Calculated properties

* BN [F-43m], C on N's site next to S on N's site, charge +1, spin 1/2, about Cs symmetry, nucleus: S with 4 B at 1.79 to 1.81 Å, part of the defect, 2.5 Å from the atom with the most spin: DD-PBE0 on HSE06 geometries ³³S quadrupolar coupling constant CQ -6.74 MHz, spin-up minus spin-down electron count in the atom's Voronoi cell 0.088 electrons
* (2×1)-reconstructed Si(100) surface with each dimer atom capped by a single H, etch step (*Si)2(*SiH)SiI + I2(g) → (*Si)(*SiH)SiI2 + *SiI (I2 breaking the Si-Si back bond), cell area 1.18 nm²: HSE06-D3(BJ)//r2SCAN+rVV10 with a ωB97M-V cluster correction (remark: not checked against measurements) initial-state adsorption energy Ead (negative for binding) -0.45 eV, product energy minus the sum of the isolated reactant energies 0.29 eV
* gas-phase ligand exchange between RhHF₅ and BH₃ to form RhH₂F₄ and BH₂F: CCSD(T)//ωB97X-D3(BJ) (remark: not checked against measurements; a large T1 diagnostic; a species has a lower, rearranged form; a species is a high-lying quartet, not what would really form) H(products) − H(reactants) at 298 K -248.4 kJ mol⁻¹
* cubic CdTe, Re incorporated on the Cd sublattice, overall spin moment 1 μB when the defect charge is +2, 0 μB when it is +1: DD-r2SCAN + one-dimensional multiphonon theory with HSE06 coupling (remark: other routes probably dominate; such values missed their lab check badly, and real capture can be far faster) direct multiphonon-emission cross section for valence-band hole capture at 300 K, q = +1 5e-23 cm²
* one Ca atom on suspended single-layer 1H-MoSe₂ with two adjacent Se2 double vacancies, each an empty column, at the saddle point for penetration through the sheet: r2SCAN+rVV10 sheet deformation energy 1.26 eV
* Pca2₁ HfO₂ with Sc on 6.25% and Mo on 3.12% of the cation sites, cell and ions relaxed to zero stress, single Hf₂₉Sc₂MoO₆₄ SQS cell, single-domain state, 1 along the long axis, 3 along P measured from the fluorite phase: DFT (r2SCAN) (remark: not checked against measurements) C44 93 GPa, C55 86 GPa, C66 129 GPa
* molybdenite (MoS₂) [P6₃/mmc], C in an interstitial position: DD-RSH-CAM (remark: a lower state may be missing; this method missed its lab check) E_CBM - E(0/-) 0.64 eV
* vitreous TiO₂, reaction Ti-O + H2S → Ti-SH + H-O of one molecule with one Ti-O bond, at a typical 1.96 Å bond making Ti–O–Ti angles of 99° and 102°, target Ti bonded to 6 O, leaving O to 3 Ti: PBE0-D3(BJ) on r2SCAN+rVV10 geometries (remark: not checked against measurements; a learned potential made the glass; other bonds change too; the search is unsure in glasses with a metal) pre-reactive complex energy relative to the separated reactants (free molecule and empty glass) 2.29 eV
* amorphous In-Ga oxide (In:Ga = 1:5), Ga atom (bonded to 5 O; to 4 O without the defect; 3.27 Å from the defect) at interstitial H (charge -1; as a hydroxyl; nearest metals Ga at 2.6 Å, In at 2.7 Å, Ga at 2.8 Å, Ga at 2.9 Å and Ga at 3.2 Å): HSE06 on r2SCAN geometries (remark: such values missed their lab check; a learned potential made the glass; metals trap two of the electrons, and in HSE06 such forms are almost never as stable as charge +1; includes a lasting rearrangement of the glass) ⁷¹Ga quadrupole coupling C_Q (eQV_zz/h) -17.5 MHz
* ZnO (wurtzite), Be content 8.33% of cation sites, (0001) film, biaxial strain ε = +3%, one quasi-random cation arrangement in a Zn₄₄Be₄O₄₈ cell: r2SCAN+rVV10 (remark: not checked against measurements) open-circuit LA velocity along c, vL^D 6.15 km s⁻¹
* cubic In₂O₃, Ca incorporated on the In sublattice, indium site of C2 point symmetry, charge q = +1, scattering from mobile carriers omitted, [defect] = 1 × 10²⁶ m⁻³: HSE06 (partly with r2SCAN force constants) + T-matrix and Boltzmann transport (remark: the same calculation in r2SCAN missed its lab check on dopants that give free carriers; the defect's scattering is probably a little low) lattice thermal conductivity at 300 K with defect scattering from force-constant changes only 11.0 W m-1 K-1
* α-cristobalite SiO2(101) with 4.9 single silanols per nm², reaction O-Si(NCO)3* + H2O → O-Si(NCO)2(OH)* + HNCO (co-reactant's ligand exchange; following O-H* + Si(NCO)4 → O-Si(NCO)3* + HNCO; the grafted Si is bonded to one O of the surface), 1.63 nm² cell: r2SCAN+rVV10 E_HOMO − E_vac of the slab after the reaction step with any gaseous product removed -7.93 eV, lowest unoccupied energy level of the product slab with respect to vacuum, without any gaseous by-product -1.53 eV, outward dipole moment change Δμ per cell after the reaction step, relative to the surface before it, excluding any gas-phase product 0.05 e Å
* C_O defect near the interface between amorphous HfO₂ and the amorphous In₃GaZn₂O₈ beneath it, in the amorphous In₃GaZn₂O₈, 0.5 Å away from interface 1: HISS (remark: one site in one model; shallow levels aren't counted; the defect moves or rebonds away from this site; includes a wider rearrangement of the stack) equilibrium charge state for EF = E_VBM of a-In₃GaZn₂O₈ 6 e, stable charge state at the CBM of amorphous In₃GaZn₂O₈ 2 e
* clean (001) surface of InAs in the β2(2×4) structure, neutral C atom on As's site, 2.96 nm² supercell: RPBE//r2SCAN+rVV10 (remark: r2SCAN+rVV10 missed its lab check; a carrier lies partly on the slab's underside; may include the trapping of the dopant's carrier) surface segregation energy from layer 7 to the outermost layer, negative if favored 0.06 eV, segregation energy from the seventh atomic layer to the third atomic layer (a fourfold site) (negative if favourable) -0.22 eV, segregation energy from the seventh atomic layer to the third atomic layer (a threefold site next to one anion) (negative if favourable) -0.02 eV, segregation energy L7 → L5 (negative = favourable) -0.06 eV
* reaction [Ti(H₂O)₆]³⁺ + C₅H₇O₂⁻ ⇌ [Ti(C₅H₇O₂)(H₂O)₄]²⁺ + 2 H₂O in aqueous solution, ligand, in any protonation state: acetylacetonate: LC-ωPBE-D3(BJ)/SMD//B3LYP-D4 with no outer waters (remark: the same calculation in ωB97M-V/SMD missed its lab check; the method's mean absolute error on like measurements is 10.4 log units) log10 of the stability constant at 25 °C 25.8
* initially clean Mo(110) with 4.8 H atoms added per nm², recoil ejection of MoH from the surface, MoH with its shared ligands kicked outward normal to the surface, its Mo bonded to 10 surface Mo and 1 surface H atoms, its H atoms making 2 bonds to surface Mo, Mo 1.10 Å under the uppermost atom, 0.84 nm², 0 K: r2SCAN molecular dynamics (remark: this method missed its lab check on differences between elements' cohesive energies; it passes close to another atom) threshold recoil energy (at which the Mo leaves as Mo) 7.75 eV